DFT results

formula; space group; case; functional; remark; result
α-Al2O3; R-3c; C on O's site next to F on O's site, charge +1, spin 1, about C1 symmetry; PBEsol on HSE06 geometries; the ground state is unsure; "total net spin on aluminum atoms 0.21 electrons; total net spin on carbon atoms 1.34 electrons; total net spin on fluorine atoms 0.00 electrons; total net spin on oxygen atoms 0.45 electrons"
wurtzite AlN; P63mc; Y on Al's site next to a vacancy of N, charge 0, spin 1/2, about Cs symmetry; r²SCAN on HSE06 geometries; -; "total net spin on aluminum atoms 0.51 electrons; total net spin on nitrogen atoms 0.25 electrons; total net spin on yttrium atoms 0.24 electrons"